[DFT-r2SCAN] Be2Sn2As3P [C2], (20-1) surface: surface energy σ = 0.9 J m⁻²